{"formula": "BiMg2ScO6", "sg": "R3", "xc": "r2SCAN", "bulk modulus K [GPa]": 153}
{"formula": "Cs16Li16Co7O28(PO4)", "sg": "P1", "xc": "r²SCAN+U", "bulk modulus K [GPa]": 41}